Calculated properties

| compound | space group | functional | remark | mixing energy relative to Mg2Si and Sr2Si in the Fm-3m structure [meV per atom] |
|---|---|---|---|---|
| Sr7MgSi4 | P-43m | HSE06 hybrid DFT | doubtful: it includes the strain energy of another functional's geometry | 48.50 |